DFT results

r2SCAN meta-GGA gives S on an Al site at the Σ9 (221)[1-10] symmetric tilt grain boundary of CsCl-structured NiAl (Al-site substitution at the loosest site, GB area per solute 0.74 nm²) (remark: not checked against measurements) a bulk-to-segregation-site energy difference for the solute, substitutional in bulk NiAl as reference (negative = exothermic segregation) of -1.48 eV.